Computed values

r2SCAN+rVV10 gives C12H11NO4 (P-1) a distance to the next valence band of 0.02 eV.